Q: What does DFT-r2SCAN give for a (110)-oriented surface of L21 TiCu₂Al (4.2 Å thick)?
A: The density of states within about 0.2 eV of the Fermi energy is 0.850 states/eV per atom.

Q: What does DFT-PBEsol give for Pt₆Ga₈Si (R-3, no. 148)?
A: The density of states within about 0.4 eV of the Fermi energy is 0.212 states/eV per atom.

Q: What does DFT-PBEsol give for a (10-10)-oriented surface of BaRuV₂O₈ (P-3m1, no. 164) (9.5 Å thick)?
A: The electron affinity is 4.1 eV.

Task: estimate the HSE06+D3 result for a nanosheet of γ′-gallium monoselenide (1-layer).
Answer: calculated minimum direct energy gap 2.864 eV
As measured, bulk GaSe (ε, P-6m2) has a smallest direct gap of 2.13 eV (single crystal, 4.2 K, magneto-optical absorption).

Q: What does DFT-r2SCAN give for a (010)-oriented surface of Na₂Cu₂ZrS₄ (C2/m, no. 12) (7.4 Å thick)?
A: The electron affinity is 3.3 eV.

Q: What does DFT-PBEsol give for CoCu₃Ni (Cm, no. 8)?
A: The near-E_F spin polarization is -61.14 %, the G_Hill is 74.22 GPa, the Hill Young's modulus E_H is 197.0 GPa, the highest zone-center phonon frequency of the computed cell is 266.6 cm^-1, the largest single-site spin moment (m_max) is 1.553 Bohr magnetons and the ν_H is 0.327.

Task: estimate the LDA+SOC result for a (11-20)-oriented surface of U₂PN₂ (P-3m1, no. 164) (3.7 Å thick) (remark: doubtful).
Answer: electron work function 3.3 eV

Task: estimate the DFT-PBEsol result for a nitrogen-on-carbon substitution (site 2 of 7) in TaSi₆C₇ (R3m, no. 160) (doped with 4.76% nitrogen) (remark: doubtful: the average over energy may be far from the value at the Fermi level itself, and can even change the other way).
Answer: density of states within about 0.4 eV of the Fermi energy 0.159 states/eV per atom

Task: estimate the r2SCAN+rVV10 result for a (110)-oriented surface of Ta₂AuAl (P4/mmm, no. 123) (4.0 Å thick).
Answer: electron work function 4.2 eV

Q: What does DFT-r2SCAN give for a (010)-oriented surface of FeAsSe (P2₁/c, no. 14) (8.7 Å thick)?
A: The E_surf is 1.1 J m-2.

Task: estimate the DFT-r2SCAN result for a niobium-on-scandium substitution in ScTiNi (P-62m, no. 189) (site fraction 1/9).
Answer: c 4.322 Å, mean distance between the dopant and its 15 nearest neighbours 3.047 Å and lattice volume change on a per-atom basis -1.048 %

Task: estimate the DFT-HSE06 result for a (0001) film of Fe2Co3 (about 8 Å thick ({111} on the underlying cubic axes)).
Answer: net magnetic moment μ 2.4 μB per atom

Task: estimate the HISS result for SnC₇ (P-43m, no. 215).
Answer: conduction-band effective mass 0.44 m_e

Q: What does rev-vdW-DF2 give for the neutral platinum vacancy (site 4 of 4) in Y₂Pt₉Ag (P4/mmm, no. 123) (24-atom supercell, elemental reference states) (remark: doubtful: it includes the strain energy of another functional's geometry)?
A: The energy of formation is 1.2 eV.

Q: What does DFT-r2SCAN give for the neutral boron vacancy (site 2 of 2) in InAl₃B₂P₆ (P1, no. 1) (supercell size: 24 atoms)?
A: The mean outward relaxation of the nearest neighbours around the defect is -0.340 Å and the maximum displacement of a host atom from its unrelaxed position is 1.817 Å.

Task: estimate the DFT-r2SCAN result for Cd₄S₃Te (Pm, no. 6).
Answer: a 6.971 Å, unit cell dimension b 4.280 Å and c 7.408 Å

Q: What does HISS give for a (001) film of RbNaCdO2 (about 7 Å thick (on the ordered crystal's own axes), with K for the outermost Rb)?
A: The calculated minimum direct energy gap is 3.316 eV.

Q: What does WC give for an antimony-on-lead substitution in PbSn₂S₃ (P-3m1, no. 164) (site fraction 1/4)?
A: The calculated energy gap between occupied and unoccupied states is 0.000 eV.

Q: What does TASK give for KHS (potassium sulfhydrate) (Pmc2₁, no. 26)?
A: The photon energy at which the absorption coefficient reaches 10 μm⁻¹ is 7.926 eV, the R at 589 nm is 3.313 %, the refractive index at 589 nm is 1.445, the optical extinction coefficient at a wavelength of 589 nm is 0.000, the refractive index at 193 nm is 1.643 and the optical extinction coefficient at a wavelength of 193 nm is 0.023.

Q: What does DFT (LDA) give for a nanosheet of PdNb₂S₃Se₃ (Cm, no. 8) (2-layer)?
A: The density of states within about 0.2 eV of the Fermi energy is 0.187 states/eV per atom.

Q: What does DFT-PBEsol give for Sn₃Ge₃SeS₃Te₂ (Cm, no. 8)?
A: The ΔH_f is -0.3 eV per atom.

Q: What does rev-vdW-DF2 give for BiSb₃S₂Te₄ (Pm, no. 6)?
A: The ΔH_f is -0.2 eV per atom.

Task: estimate the DFT-r2SCAN result for RuCo₄Ni₂ (I4mm, no. 107).
Answer: a 2.519 Å and c 24.74 Å

Q: What does DFT-r2SCAN give for an iron-on-nickel substitution (next to 5 Co, 4 Ni and 3 Pd) in Co₄Pd₃Ni₃ (Cm, no. 8) (site fraction 1/9)?
A: The substitution energy E_sub is -0.4 eV.

Q: What does DFT-HSE06 give for ZnGaSnSb₃ (Imm2, no. 44) (remark: doubtful: it includes the strain energy of another functional's geometry)?
A: The ΔH_f is -0.1 eV per atom.

Q: What does DFT (LDA) give for an iron-on-manganese substitution in Mn₂PdNi₉ (P4/mmm, no. 123) (doped with 25% iron)?
A: The density of states within about 0.4 eV of the Fermi energy is 1.404 states/eV per atom, the near-E_F spin polarization is -8.44 %, the total magnetic moment per cell is 20.64 Bohr magnetons and the largest single-site spin moment (m_max) is 2.872 Bohr magnetons.

Task: estimate the r2SCAN+SOC result for a palladium-on-ruthenium substitution in Ru₃Pt (P6₃/mmc, no. 194) (site fraction 1/18).
Answer: density of states within about 0.4 eV of the Fermi energy 1.099 states/eV per atom

Q: What does PET-MAD-S 1.6 (machine-learned potential) give for Pd₇SnGe₂ (I4/mmm, no. 139)?
A: The ΔH_f is -0.5 eV per atom.

Task: estimate the DFT (LDA) result for the neutral silver vacancy (site 1 of 2) in MgAg₆Al (P4/mmm, no. 123) (32-atom supercell, elemental reference states) (remark: doubtful: it includes the strain energy of another functional's geometry).
Answer: energy of formation 1.1 eV

Task: estimate the DFT-r2SCAN result for a film, in (001) orientation, of CrRh₂ (thickness of about 11 Å, with substitution of the outermost Cr by V).
Answer: density of states within about 0.2 eV of the Fermi energy 0.814 states/eV per atom

Task: estimate the DFT-PBEsol result for a tin-on-indium substitution (site 3 of 3) in Cu₄In₃AlSe₈ (P1, no. 1) (site fraction 1/6) (remark: doubtful).
Answer: substitution energy E_sub 0.9 eV

Q: What does BEEF-vdW give for a neutral Ca-on-Sr antisite (site 2 of 2) in Sr3Ca4Zn (P4/mmm) (32-atom cell)?
A: The density of states within about 0.4 eV of the Fermi energy is 1.205 states/eV per atom.